Simulation summary

formula, space group, functional, avg. distance from Pt to its 4 NNs [Å]
triclinic PdPt3Se4S4, "P-1, #2", PBEsol, 2.354
orthorhombic Pd2Pt4Ge3, "Amm2, #38", LDA, 2.615